Relaxed structures from a DFT study of interstitial Zn at the perfect screw dislocation in GaAs (F-43m)

They can include metastable forms and reference structures, such as a clean host or a free molecule. Learned potentials proposed many of the starting structures, and made any amorphous part.

The defect in the dipole's cell (As288Ga288Zn, charge -1, net moment 1 μB), relaxed in r2SCAN:
577
Lattice="21.2493 -19.6576 2.0034 20.655 19.6576 -2.0062 0 0 16.0337" pbc="T T T"
Ga 30.113 10.234 -0.984
As 27.785 9.453 -0.772
Ga 13.837 6.889 -0.683
As 13.842 9.344 -0.748
As 25.469 6.182 -0.588
Ga 16.154 10.179 -0.595
Ga 23.124 10.263 -0.578
As 16.152 12.635 -0.552
Ga 25.432 13.562 -0.599
As 18.508 6.123 -0.513
Ga 20.817 6.967 -0.5
As 20.81 9.422 -0.535
As 23.116 12.719 -0.509
Ga 18.46 13.478 -0.467
Ga 18.534 3.67 -0.374
As 18.436 15.932 -0.313
Ga 20.736 16.786 -0.287
Ga 40.717 0.402 0.025
As 20.648 19.235 -0.024
Ga 33.899 0.347 0.097
Ga 5.754 0.479 0.108
As 25.682 -3.674 0.399
Ga 14.122 -2.956 0.378
As 5.685 2.925 0.384
Ga 35.984 3.624 0.432
Ga 27.989 -2.846 0.486
As 33.666 2.779 0.583
Ga 7.994 3.728 0.623
As 11.853 -3.876 0.711
As 8 6.186 0.732
Ga 11.815 -6.291 0.774
As 30.415 -6.945 0.852
Ga 31.292 6.921 0.864
As 10.339 9.399 0.986
As 31.289 9.385 0.964
As 9.463 -6.97 1.119
Ga 29.992 -0.109 1.127
Ga 28.971 3.618 1.149
As 28.972 6.1 1.117
Ga 10.329 6.939 1.059
Ga 12.677 10.143 1.23
Ga 32.745 -6.21 1.251
As 12.728 2.783 1.317
Ga 26.619 10.285 1.266
As 32.727 -3.759 1.361
As 15.017 6.089 1.367
Ga 24.3 6.999 1.423
As 17.325 9.378 1.425
As 24.299 9.455 1.406
As 26.62 12.744 1.355
Ga 7.047 -2.766 1.527
As 26.645 2.857 1.534
Ga 15.031 3.629 1.508
As 21.988 6.159 1.509
Ga 17.33 6.921 1.469
Ga 19.636 10.219 1.472
As 19.627 12.673 1.529
Ga 14.994 13.434 1.454
Ga 21.936 13.517 1.521
As 4.742 -3.638 1.586
Ga 35.037 -2.947 1.63
Ga 22.005 3.704 1.645
As 10.704 -0.565 1.657
As 19.707 2.851 1.666
As 21.902 15.969 1.685
Ga 12.945 0.363 1.894
Ga 19.794 0.403 1.948
Ga 26.586 0.4 1.913
As 17.512 -0.458 1.998
As 24.319 -0.414 1.995
Ga 2.27 0.439 2.008
As 35.01 -0.499 2.059
As 6.933 -0.33 2.071
Ga 37.294 0.374 2.071
As 20.007 -16.805 2.29
Ga 22.312 -15.954 2.305
As 22.188 -3.7 2.294
Ga 17.569 -2.909 2.268
Ga 24.486 -2.851 2.339
As 22.287 -13.499 2.442
As 19.922 -6.992 2.443
Ga 22.23 -6.151 2.449
As 15.273 -3.762 2.395
As 37.181 2.819 2.385
Ga 4.536 3.728 2.406
Ga 17.634 -12.74 2.488
Ga 24.6 -12.661 2.517
As 17.624 -10.284 2.54
As 24.597 -10.202 2.548
Ga 19.937 -9.446 2.491
Ga 15.281 -6.214 2.531
As 15.318 -13.574 2.586
As 26.915 -6.899 2.615
As 29.265 -3.612 2.639
Ga 10.621 -2.902 2.636
Ga 12.965 -9.49 2.748
Ga 26.91 -9.356 2.683
As 9.175 3.04 2.699
Ga 32.497 3.637 2.72
As 12.971 -7.041 2.768
Ga 29.251 -6.094 2.797
As 32.474 6.101 2.817
Ga 9.043 0.633 2.999
Ga 30.114 10.247 3.016
As 11.524 6.11 3.128
As 33.942 -7.075 3.242
Ga 8.294 -6.089 3.187
As 30.129 3.015 3.209
Ga 11.53 3.644 3.219
Ga 27.797 6.962 3.177
As 27.794 9.431 3.216
Ga 13.846 6.903 3.338
As 13.843 9.359 3.281
As 8.316 -3.62 3.369
Ga 31.579 -2.935 3.394
Ga 29.892 0.621 3.418
As 25.471 6.177 3.411
Ga 16.159 10.181 3.419
Ga 23.122 10.257 3.428
Ga 25.43 13.555 3.401
Ga 25.48 3.724 3.534
As 18.504 6.115 3.496
Ga 20.814 6.96 3.507
As 20.809 9.415 3.473
As 16.156 12.636 3.468
As 23.115 12.711 3.497
Ga 18.464 13.48 3.549
As 36.235 -3.77 3.606
As 16.221 2.812 3.572
Ga 18.526 3.658 3.637
Ga 38.532 -2.911 3.72
Ga 3.549 -2.832 3.651
As 23.173 2.886 3.665
As 18.438 15.934 3.706
Ga 20.739 16.79 3.729
Ga 16.286 0.37 3.941
As 13.983 -0.488 4.008
As 38.501 -0.461 4.003
As 3.385 -0.393 3.988
As 20.924 -0.429 3.99
As 27.756 -0.363 4.005
Ga 23.188 0.44 3.958
Ga 40.778 0.403 4.03
As 20.666 19.239 4.014
Ga 5.656 0.434 4.073
Ga 33.914 0.379 4.125
As 23.479 -16.769 4.287
Ga 18.835 -15.994 4.329
As 18.726 -3.73 4.293
Ga 21.021 -2.877 4.263
Ga 18.756 -6.183 4.439
As 25.679 -3.651 4.408
Ga 14.079 -2.931 4.377
As 31.69 -0.599 4.45
As 5.716 2.906 4.389
As 18.808 -13.539 4.472
As 25.763 -13.474 4.528
Ga 21.121 -12.698 4.457
As 21.108 -10.243 4.498
Ga 23.422 -9.405 4.537
As 16.449 -7.024 4.527
As 23.407 -6.948 4.48
Ga 27.985 -2.799 4.498
Ga 36.003 3.639 4.45
Ga 14.146 -12.759 4.634
Ga 16.456 -9.476 4.56
Ga 25.72 -6.108 4.575
As 33.693 2.798 4.63
Ga 28.075 -12.647 4.704
As 14.143 -10.308 4.709
As 28.077 -10.196 4.711
As 11.753 -3.671 4.689
Ga 8.008 3.829 4.678
Ga 11.767 -6.145 4.765
As 7.99 6.254 4.755
Ga 30.407 -9.429 4.94
As 30.417 -6.972 4.864
Ga 31.285 6.951 4.883
As 10.343 9.406 4.997
As 31.289 9.41 4.97
As 9.456 -6.946 5.13
Ga 10.338 6.946 5.069
Ga 32.771 -6.313 5.221
As 28.946 6.209 5.185
As 32.813 -3.895 5.315
As 12.727 2.739 5.337
Ga 28.912 3.767 5.268
Ga 12.67 10.17 5.26
Ga 26.615 10.283 5.256
As 15.018 6.071 5.379
Ga 24.299 6.994 5.43
As 17.328 9.374 5.436
As 24.298 9.45 5.41
As 26.613 12.74 5.355
Ga 7.065 -2.801 5.513
Ga 9.068 0.518 5.542
Ga 15.024 3.607 5.524
As 21.987 6.158 5.517
Ga 17.329 6.915 5.481
Ga 19.64 10.217 5.481
As 19.635 12.674 5.54
Ga 14.987 13.44 5.468
Ga 21.946 13.522 5.529
As 4.75 -3.652 5.587
Ga 35.082 -2.962 5.623
As 26.616 2.927 5.563
As 19.703 2.85 5.676
Ga 22.005 3.704 5.654
As 21.92 15.977 5.693
Ga 19.756 0.401 5.947
Ga 26.581 0.486 5.918
As 17.48 -0.46 5.972
As 35.141 -0.511 5.995
As 6.852 -0.382 6.012
As 24.323 -0.389 6
Ga 12.827 0.304 6.015
Ga 37.385 0.376 6.047
Ga 2.303 0.437 6.061
As 20.015 -16.806 6.298
Ga 22.317 -15.959 6.313
As 22.188 -3.69 6.306
Ga 17.548 -2.907 6.269
Ga 24.484 -2.83 6.347
As 15.253 -3.755 6.386
As 37.201 2.814 6.389
Ga 4.546 3.723 6.389
As 22.292 -13.504 6.451
Ga 17.635 -12.731 6.499
Ga 24.604 -12.667 6.529
Ga 19.937 -9.44 6.502
As 19.921 -6.985 6.455
Ga 15.273 -6.205 6.53
Ga 22.23 -6.144 6.459
As 15.321 -13.564 6.603
As 17.624 -10.276 6.552
As 24.591 -10.212 6.557
As 26.898 -6.933 6.617
As 29.226 -3.67 6.613
As 9.169 2.832 6.63
Ga 12.96 -9.466 6.729
Ga 26.909 -9.39 6.689
As 12.956 -7.014 6.724
Ga 32.438 3.646 6.744
Ga 29.221 -6.127 6.795
Ga 10.631 -2.929 6.822
As 32.461 6.111 6.826
As 10.723 -0.517 6.931
As 31.668 -0.619 6.974
Ga 30.11 10.258 7.029
As 11.509 6.083 7.133
Ga 8.28 -6.081 7.205
Ga 31.566 -3.047 7.206
As 30.101 2.912 7.197
Ga 11.473 3.609 7.186
Ga 27.758 7.056 7.203
As 27.775 9.494 7.235
As 33.922 -7.037 7.286
Ga 13.835 6.881 7.34
As 13.843 9.339 7.283
As 8.294 -3.624 7.407
As 25.46 6.197 7.431
Ga 16.155 10.177 7.428
Ga 23.128 10.263 7.435
Ga 25.439 13.565 7.409
As 18.51 6.119 7.508
Ga 20.819 6.963 7.518
As 20.814 9.419 7.483
As 16.153 12.634 7.476
As 23.122 12.719 7.507
As 36.223 -3.766 7.632
As 16.231 2.807 7.591
Ga 18.528 3.664 7.65
Ga 25.467 3.745 7.577
Ga 18.462 13.477 7.554
Ga 38.521 -2.909 7.736
Ga 3.572 -2.822 7.658
As 23.164 2.894 7.684
As 18.437 15.931 7.712
Ga 20.738 16.786 7.732
As 27.71 -0.406 7.922
Ga 33.815 0.32 7.923
As 14.13 -0.495 8.021
As 38.468 -0.462 8.036
As 3.51 -0.379 8.013
As 20.899 -0.42 8.002
Ga 16.38 0.365 7.97
Ga 23.178 0.445 7.969
As 20.659 19.235 8.004
Ga 40.746 0.401 8.051
Ga 5.828 0.474 8.14
Ga 29.894 0.613 8.102
As 23.485 -16.768 8.3
Ga 18.847 -15.989 8.338
As 18.713 -3.721 8.3
Ga 21.011 -2.869 8.272
Ga 18.747 -6.174 8.448
As 25.675 -3.662 8.406
Ga 14.098 -2.936 8.397
As 5.701 2.917 8.402
Ga 35.979 3.613 8.44
As 18.813 -13.537 8.477
As 25.772 -13.477 8.54
Ga 21.124 -12.697 8.462
As 21.109 -10.243 8.504
Ga 23.422 -9.406 8.545
As 16.437 -7.011 8.535
As 23.406 -6.951 8.486
Ga 27.981 -2.819 8.483
Ga 14.133 -12.74 8.642
Ga 16.448 -9.466 8.569
Ga 25.718 -6.115 8.577
As 33.666 2.744 8.596
Ga 8.028 3.666 8.629
Ga 28.082 -12.641 8.748
As 14.126 -10.279 8.712
As 28.08 -10.189 8.737
As 11.825 -3.828 8.741
Ga 11.81 -6.242 8.787
As 8.018 6.143 8.752
As 30.407 -6.956 8.866
Ga 31.291 6.976 8.891
Ga 30.413 -9.419 8.953
As 10.339 9.396 9.003
As 31.295 9.429 8.98
As 9.464 -6.948 9.134
Ga 10.335 6.93 9.074
Ga 32.719 -6.166 9.232
Ga 28.952 3.865 9.201
As 28.938 6.283 9.168
Ga 12.666 10.177 9.239
As 32.704 -3.693 9.327
As 12.708 2.755 9.334
Ga 26.608 10.304 9.283
As 15.013 6.077 9.387
Ga 24.294 7.008 9.446
As 17.325 9.374 9.445
As 24.294 9.461 9.426
As 26.613 12.754 9.372
Ga 15.007 3.613 9.525
As 21.986 6.159 9.532
Ga 17.325 6.916 9.487
Ga 19.637 10.216 9.489
As 19.627 12.671 9.549
Ga 14.977 13.459 9.466
Ga 21.938 13.515 9.538
As 4.76 -3.634 9.603
Ga 35.032 -2.927 9.622
Ga 7.068 -2.749 9.559
As 26.67 2.921 9.554
As 19.703 2.85 9.692
Ga 22.003 3.703 9.673
As 21.902 15.967 9.704
As 10.649 -0.616 9.822
Ga 12.871 0.32 9.931
Ga 26.613 0.454 9.909
As 17.489 -0.454 10.039
As 34.922 -0.485 9.962
As 24.343 -0.386 10.003
Ga 2.289 0.435 10.026
Ga 19.777 0.404 9.998
Ga 37.235 0.371 10.035
As 6.993 -0.318 10.137
As 20.019 -16.805 10.308
Ga 22.323 -15.954 10.323
As 22.195 -3.688 10.307
Ga 17.561 -2.903 10.294
Ga 24.493 -2.827 10.349
As 15.262 -3.746 10.415
As 37.178 2.816 10.39
Ga 4.547 3.725 10.424
As 22.291 -13.499 10.459
Ga 17.63 -12.74 10.501
Ga 24.604 -12.665 10.534
Ga 19.936 -9.441 10.506
As 19.923 -6.986 10.458
Ga 22.232 -6.141 10.464
As 15.313 -13.579 10.595
As 17.622 -10.282 10.554
As 24.596 -10.205 10.564
As 26.908 -6.907 10.625
Ga 15.278 -6.195 10.553
As 29.241 -3.632 10.613
Ga 30.067 0.678 10.562
Ga 26.909 -9.363 10.698
Ga 10.628 -2.877 10.741
Ga 32.481 3.667 10.713
Ga 12.97 -9.458 10.764
As 12.967 -7.013 10.781
Ga 29.235 -6.099 10.804
As 9.178 2.991 10.752
As 32.487 6.128 10.821
Ga 30.117 10.258 11.041
As 30.132 3.048 11.136
As 11.524 6.104 11.149
As 33.916 -7.025 11.243
Ga 8.288 -6.089 11.208
Ga 9.121 0.595 11.215
Ga 11.52 3.634 11.231
Ga 27.77 7.051 11.221
Ga 31.52 -2.862 11.323
Ga 13.84 6.911 11.348
As 13.835 9.374 11.286
As 27.78 9.493 11.252
As 8.314 -3.633 11.406
As 25.469 6.198 11.436
Ga 16.152 10.191 11.431
Ga 23.12 10.256 11.449
Ga 25.426 13.55 11.423
Ga 25.491 3.743 11.546
As 18.499 6.111 11.515
Ga 20.809 6.959 11.527
As 20.807 9.414 11.492
As 16.144 12.649 11.478
As 23.112 12.71 11.516
As 36.204 -3.742 11.622
As 16.208 2.802 11.592
Ga 18.455 13.486 11.561
Ga 38.508 -2.902 11.732
Ga 3.551 -2.836 11.665
As 23.19 2.894 11.691
Ga 18.515 3.655 11.658
As 18.421 15.941 11.717
Ga 20.724 16.79 11.741
As 27.997 -0.291 11.854
As 31.565 -0.487 11.997
As 38.428 -0.452 12.002
As 3.387 -0.397 12.014
As 20.978 -0.416 12.02
Ga 16.256 0.362 11.986
Ga 23.263 0.447 12
Ga 40.728 0.401 12.035
As 20.628 19.239 12.017
As 13.941 -0.489 12.07
Ga 5.66 0.432 12.094
Ga 33.826 0.358 12.067
As 23.488 -16.772 12.305
Ga 18.833 -15.996 12.338
As 18.742 -3.722 12.309
Ga 21.039 -2.866 12.283
As 25.705 -3.625 12.411
Ga 14.082 -2.926 12.412
As 5.715 2.905 12.416
As 18.808 -13.539 12.483
As 25.769 -13.476 12.544
Ga 21.12 -12.695 12.47
As 21.111 -10.237 12.512
As 16.458 -7.015 12.54
As 23.419 -6.935 12.492
Ga 18.765 -6.175 12.456
Ga 28.003 -2.73 12.453
Ga 36 3.638 12.453
Ga 14.155 -12.744 12.642
Ga 16.464 -9.467 12.575
Ga 23.426 -9.395 12.55
Ga 25.734 -6.088 12.585
As 33.696 2.793 12.601
Ga 28.085 -12.658 12.712
As 14.152 -10.296 12.718
As 28.083 -10.201 12.723
As 11.766 -3.701 12.749
Ga 8.004 3.835 12.697
Ga 11.772 -6.163 12.805
As 7.989 6.259 12.776
As 30.414 -6.957 12.872
Ga 31.307 6.961 12.894
Ga 30.409 -9.417 12.953
As 10.34 9.417 13.012
As 31.3 9.415 12.986
Ga 10.337 6.956 13.082
As 9.455 -6.944 13.15
Ga 32.753 -6.232 13.225
Ga 28.974 3.815 13.213
As 28.963 6.243 13.172
As 32.765 -3.797 13.29
Ga 12.666 10.192 13.263
Ga 26.608 10.285 13.3
As 12.71 2.729 13.372
As 15.009 6.068 13.39
As 17.322 9.374 13.447
As 24.293 9.45 13.435
As 26.604 12.737 13.388
Ga 7.057 -2.817 13.525
Ga 15.016 3.601 13.542
As 21.986 6.159 13.537
Ga 17.321 6.914 13.494
Ga 24.297 6.995 13.453
Ga 19.634 10.218 13.496
Ga 14.976 13.456 13.48
Ga 21.939 13.52 13.545
As 4.741 -3.657 13.61
Ga 35.045 -2.918 13.642
As 26.678 2.966 13.563
As 19.628 12.675 13.551
As 19.708 2.851 13.691
Ga 22.009 3.706 13.668
As 21.906 15.975 13.705
Ga 26.825 0.526 13.836
Ga 9.003 0.578 13.758
As 17.507 -0.462 13.984
As 35.016 -0.472 14.023
As 24.509 -0.36 14.021
Ga 19.784 0.402 13.962
Zn 30.716 0.559 14.037
As 6.805 -0.399 14.064
Ga 12.837 0.315 14.12
Ga 2.267 0.438 14.064
Ga 37.295 0.37 14.06
As 20.005 -16.807 14.311
Ga 22.311 -15.962 14.324
As 22.223 -3.672 14.321
Ga 17.567 -2.908 14.287
As 15.273 -3.762 14.403
Ga 24.529 -2.812 14.362
As 37.183 2.815 14.404
Ga 4.533 3.73 14.404
As 22.29 -13.505 14.464
Ga 17.638 -12.73 14.512
Ga 24.603 -12.663 14.54
Ga 19.944 -9.434 14.517
As 19.937 -6.977 14.469
Ga 15.286 -6.211 14.549
Ga 22.248 -6.131 14.474
As 15.325 -13.563 14.61
As 17.631 -10.274 14.566
As 24.594 -10.207 14.57
As 26.907 -6.922 14.629
As 29.235 -3.639 14.622
Ga 12.975 -9.477 14.747
Ga 26.912 -9.381 14.696
As 12.973 -7.032 14.747
As 9.158 2.892 14.693
Ga 32.466 3.636 14.699
Ga 29.229 -6.101 14.805
As 32.482 6.1 14.832
Ga 10.614 -3.014 14.859
As 30.172 2.768 15.013
As 10.688 -0.585 15.1
Ga 8.273 -6.108 15.225
Ga 11.479 3.634 15.217
As 11.507 6.1 15.151
Ga 27.784 7.002 15.228
As 33.909 -7.01 15.285
Ga 31.577 -3.066 15.267
As 8.273 -3.653 15.425
As 36.205 -3.746 15.642
As 16.238 2.812 15.603
Ga 25.481 3.727 15.575
Ga 3.556 -2.825 15.671
As 31.767 -0.714 15.745
As 23.176 2.891 15.692
Ga 38.507 -2.901 15.751
As 14.177 -0.509 16.047
As 38.431 -0.453 16.044
As 3.457 -0.381 16.024
As 20.953 -0.418 15.998
As 27.847 -0.414 16.042
Ga 16.417 0.375 15.973
Ga 23.248 0.441 15.954
As 23.474 -16.767 16.314
As 18.733 -3.722 16.314
Ga 21.031 -2.867 16.283
Ga 18.833 -15.993 16.352
As 18.81 -13.539 16.492
Ga 21.121 -12.7 16.476
As 21.11 -10.245 16.52
As 23.409 -6.953 16.504
Ga 18.759 -6.176 16.463
As 25.764 -13.47 16.554
Ga 16.456 -9.471 16.585
Ga 23.422 -9.407 16.56
As 16.45 -7.017 16.55
Ga 25.723 -6.124 16.595
Ga 14.147 -12.746 16.656
As 14.137 -10.289 16.731
As 28.076 -10.174 16.748
Ga 28.069 -12.621 16.756
Ga 30.41 -9.409 16.968
